| formula | symmetry | case | theory | result |
|---|---|---|---|---|
| B27-titanium monoboride | - | under biaxial strain of +1.6% in the (001) plane, other dimensions fixed | optB88-vdW | electronic DOS in a window of about ±0.2 eV centered on the Fermi energy 0.515 states/eV per atom |
| MoAsF | P-6m2 | - | DFT-LDA | electronic DOS in a window of about ±0.2 eV centered on the Fermi energy 0.808 states/eV per atom; spin polarization around the Fermi energy 29.72 %; maximum spin magnetic moment on a single atom 0.430 μB |